DFT results

r²SCAN run on In2 Li2 S6 Si1 in Cc, no. 9 finished: electron-phonon contribution to the band gap temperature coefficient at 300 K (fixed lattice) = -0.86 meV/K, electron-phonon zero-point renormalization of the band gap (fixed lattice) = -203 meV, vibrational correction to the static bandgap at 300 K without lattice expansion = -377 meV
r²SCAN run on Ruddlesden-Popper Sr2TiO4 in I4/mmm finished: electron-phonon contribution to the band gap temperature coefficient at 300 K (fixed lattice) = -0.21 meV/K, electron-phonon zero-point renormalization of the band gap (fixed lattice) = -438 meV, vibrational correction to the static bandgap at 300 K without lattice expansion = -451 meV
r²SCAN run on Te2SO7 in Pmn21 finished: electron-phonon contribution to the band gap temperature coefficient at 300 K (fixed lattice) = -1.60 meV/K, electron-phonon zero-point renormalization of the band gap (fixed lattice) = -593 meV, vibrational correction to the static bandgap at 300 K without lattice expansion = -930 meV
r²SCAN run on Ga1 N1 finished: rate of change of band-gap energy with temperature at 300 K = -0.39 meV/K, band gap ZPR = -242 meV, total bandgap shift (zero-point + thermal) at 300 K = -307 meV, change in band gap from 0 to 300 K = -65 meV, average electronic permittivity ε_el = 5.40 [lab value: electronic permittivity 5.35 (hexagonal, 298 K)]